monoclinic Cu₂Br₃Cl in #6, in the unit cell of Ag₂Br₃Cl by rVV10 (remark: without LO-TO splitting) → highest optical phonon frequency at Γ 228 cm-1
tetragonal SrAl₂ in #141 by r²SCAN → ρ_calc 2.841 g/cm3, mean nearest-neighbour (NN) spacing 2.918 Å, length of lattice vector a 4.562 Å, unit cell dimension c 15.90 Å, mean Al-site bond distance (CN = 3) 2.642 Å [observed: SrAl2 (orthorhombic, Imma): density 3.12 g/cm³]
hexagonal Ta₂VC in #194, in the unit cell of Ta₂AlC by SevenNet-0 (machine-learned potential) → lowest zone-center optical phonon frequency (negative if imaginary) 26.91 cm-1
rhombohedral GaZrCN in #160 by MACE-MPA-0 (machine-learned potential) (remark: doubtful: the cell is unstable against strain in DFT) → elastic stiffness coefficient c11 257.2 GPa, elastic stiffness coefficient c12 160.2 GPa, elastic stiffness coefficient c13 57.98 GPa, elastic stiffness coefficient c33 252.6 GPa, elastic stiffness coefficient c44 -182.3 GPa